Calculated properties

| crystal | space group | method | volume [Å³ per atom] |
|---|---|---|---|
| cubic magnesium germanide | - | PBEsol | 21 |
| monoclinic Bi2In2Sb2S9 | C2/m | rev-vdW-DF2 | 24 |